compound	space group	system	theory	remark	ΔE_sub [eV]
wurtzite zinc oxide	P63mc, No. 186	Co_Zn, 1 in every 24 substituted	r2SCAN+rVV10	-	1.19
ScIr6Si4	P-6m2	Bi substituting for Si (6-fold site), 1 in 12	HSE06	doubtful: it includes the strain energy of another functional's geometry	3.94
orthorhombic Cd4STe3	Pmm2, No. 25	Bi_Te (site 2 of 2), 1 in every 12 substituted	PET-OMAD-S+D3(BJ) (machine-learned potential)	-	1.73
orthorhombic InAl3PAs3	Pmm2, No. 25	Mg_In, 1 in every 4 substituted	vdW-DF-C09	doubtful: it includes the strain energy of another functional's geometry	0.05
CdZn7S8	Pm	Hg substituting for Zn (site 4 of 7), 1 in 14	LDA	doubtful: it includes the strain energy of another functional's geometry	1.17
WV2O6	P42/mnm	Se substituting for V, 1 in 8	HSE06	doubtful: it includes the strain energy of another functional's geometry	7.99
Nb3Rh	Pm-3n	Mn substituting for Nb, 1 in 24	r2SCAN+rVV10	doubtful: it includes the strain energy of another functional's geometry	0.37
tetragonal Ti2Mo	I4/mmm, No. 139	Hf_Ti, 1 in every 18 substituted	r2SCAN	-	0.10
triclinic Ni2Sn2Sb	P-1, No. 2	As_Sb, 1 in every 6 substituted	BEEF-vdW	doubtful: it includes the strain energy of another functional's geometry	-0.01
rhombohedral Nb2WMo4	R3m, No. 160	Ta_Nb (site 1 of 2), 1 in every 8 substituted	MACE-MPA-0 (machine-learned potential)	-	-0.13
rhombohedral LAO	-	Hg_Al, 1 in every 14 substituted	TM	doubtful: it includes the strain energy of another functional's geometry	11.23
rhombohedral LiCa3SbO6	R-3c, No. 167	Na_Ca, 1 in every 12 substituted	PBEsol+D3	doubtful: it includes the strain energy of another functional's geometry	4.77